{"compound": "molybdenum (Mo)", "space_group": "Im-3m, No. 229", "system": "cleavage along a (100) plane decorated with He interstitials, He coverage 2.52 atoms nm⁻² or 1 per 4 primitive 1×1 cells, no net cell charge, cleavage through a 1.58 Å interlayer gap", "method": "r2SCAN", "remark": "not checked against measurements; r2SCAN probably overstates the clean faces' magnetism", "change in relaxed work of separation per He atom (bulk-to-surface segregation energy, negative if embrittling) [eV]": -5.36, "relative change in relaxed cleavage energy compared with the pristine crystal [%]": -31.8, "energy per unit cross-sectional area to cleave into two relaxed surfaces [J m-2]": 4.64}